DFT results

We ran HSE on the Ge–Si complex (Ge(Zr)–Si(Zr)) in monoclinic ZrO2 (P2_1/c, monoclinic) (charge +1, spin 1/2, about C1 symmetry, nucleus: Zr with 7 O at 2.04 to 2.29 Å, 2.19 Å from the atom with the most spin) (remark: the isotropic part is numerically unsure by about 3 MHz; the isotropic part lacks core polarization) and found that its a_iso(⁹¹Zr) is 6.33 MHz.